| Formula | Symmetry | Method | Result |
|---|---|---|---|
| BaRh4Se8 | C2/m | r²SCAN | field gradient Vzz (Ba) -17.4 ×10²¹ V/m²; field gradient's asymmetry (Ba) 0.78; quadrupole coupling size (Ba) 99.0 MHz; highest NQR line (Ba) 54.3 MHz |
| monoclinic CsAgScTe3 | P2_1/m, #11 | r2SCAN+rVV10 | field gradient Vzz (Sc) -1.60 ×10²¹ V/m²; field gradient's asymmetry (Sc) 0.75; quadrupole coupling size (Sc) 8.49 MHz; highest NQR line (Sc) 1.71 MHz |
| Th7Fe3 | P63mc | r²SCAN | field gradient Vzz (Fe) -3.85 ×10²¹ V/m²; field gradient's asymmetry (Fe) 0.68 |
| orthorhombic BaMgTe2O7 | Ama2, #40 | r²SCAN | field gradient Vzz (Ba) -9.97 ×10²¹ V/m²; field gradient's asymmetry (Ba) 0.80; quadrupole coupling size (Ba) 56.9 MHz; highest NQR line (Ba) 31.4 MHz; field gradient Vzz (Mg) 1.90 ×10²¹ V/m²; field gradient's asymmetry (Mg) 0.23 |
| Zr3Ti3Ga2Si | P-62m | r²SCAN | field gradient Vzz (Zr) -2.60 ×10²¹ V/m²; field gradient's asymmetry (Zr) 0.52; quadrupole coupling size (Zr) 11.1 MHz; highest NQR line (Zr) 3.17 MHz; field gradient Vzz (Ti) 2.07 ×10²¹ V/m²; field gradient's asymmetry (Ti) 0.53 |
| LaIr2SnSb | P4/nmm | r²SCAN | field gradient Vzz (La) 3.13 ×10²¹ V/m²; field gradient's asymmetry (La) 0.00; quadrupole coupling size (La) 15.6 MHz; highest NQR line (La) 3.34 MHz; field gradient Vzz (Sn) -7.12 ×10²¹ V/m²; field gradient's asymmetry (Sn) 0.00 |
| hexagonal BaZnGe | P6_3/mmc, #194 | r²SCAN | field gradient Vzz (Zn) 10.6 ×10²¹ V/m²; field gradient's asymmetry (Zn) 0.00; quadrupole coupling size (Zn) 31.4 MHz; highest NQR line (Zn) 9.42 MHz; field gradient Vzz (Ge) -3.13 ×10²¹ V/m²; field gradient's asymmetry (Ge) 0.00 |
| triclinic NiP2TeO8 | P-1, #2 | r2SCAN+U | field gradient Vzz (Ni) -9.38 ×10²¹ V/m²; field gradient's asymmetry (Ni) 0.18; quadrupole coupling size (Ni) 36.7 MHz; highest NQR line (Ni) 18.5 MHz; field gradient Vzz (Te) -39.0 ×10²¹ V/m²; field gradient's asymmetry (Te) 0.14 |
| KNaNbBr6 | P-31c | r2SCAN+rVV10 | field gradient Vzz (K) -0.29 ×10²¹ V/m²; field gradient's asymmetry (K) 0.89; quadrupole coupling size (K) 0.424 MHz; highest NQR line (K) 0.238 MHz; field gradient Vzz (Na) 0.21 ×10²¹ V/m²; field gradient's asymmetry (Na) 0.22 |
| rhombohedral In2CrVO6 | R3, #146 | r2SCAN+U | field gradient Vzz (Cr) 0.21 ×10²¹ V/m²; field gradient's asymmetry (Cr) 0.00; quadrupole coupling size (Cr) 0.749 MHz; highest NQR line (Cr) 0.375 MHz; field gradient Vzz (V) 8.32 ×10²¹ V/m²; field gradient's asymmetry (V) 0.00 |
| triclinic C15H11NO2S | P-1, #2 | r2SCAN+rVV10 | field gradient Vzz (N) -7.86 ×10²¹ V/m²; field gradient's asymmetry (N) 0.44; quadrupole coupling size (N) 3.89 MHz; highest NQR line (N) 3.34 MHz; field gradient Vzz (S) -34.2 ×10²¹ V/m²; field gradient's asymmetry (S) 0.79 |
| tetragonal CaPaV2O8 | I-4m2, #119 | r²SCAN | field gradient Vzz (Ca) 2.30 ×10²¹ V/m²; field gradient's asymmetry (Ca) 0.00; quadrupole coupling size (Ca) 2.27 MHz; highest NQR line (Ca) 0.487 MHz |
| Bi2O3 | Pbcn | r2SCAN+rVV10 | field gradient Vzz (Bi) -48.8 ×10²¹ V/m²; field gradient's asymmetry (Bi) 0.08; quadrupole coupling size (Bi) 498 MHz; highest NQR line (Bi) 82.9 MHz |
| triclinic C9H10ClNO5S | P-1, #2 | r2SCAN+rVV10 | field gradient Vzz (N) -2.48 ×10²¹ V/m²; field gradient's asymmetry (N) 0.01; quadrupole coupling size (N) 1.23 MHz; highest NQR line (N) 0.924 MHz; field gradient Vzz (S) -20.5 ×10²¹ V/m²; field gradient's asymmetry (S) 0.42 |
| trigonal SrScInCl6 | P-31c, #163 | r2SCAN+rVV10 | field gradient Vzz (Sr) 3.21 ×10²¹ V/m²; field gradient's asymmetry (Sr) 0.00; quadrupole coupling size (Sr) 23.7 MHz; highest NQR line (Sr) 3.95 MHz; field gradient Vzz (Sc) -0.054 ×10²¹ V/m²; field gradient's asymmetry (Sc) 0.00 |
| hexagonal Ba5Y2Al2ZrO13 | P6_3/mmc, #194 | r²SCAN | field gradient Vzz (Zr) -3.42 ×10²¹ V/m²; field gradient's asymmetry (Zr) 0.00; quadrupole coupling size (Zr) 14.6 MHz; highest NQR line (Zr) 4.37 MHz |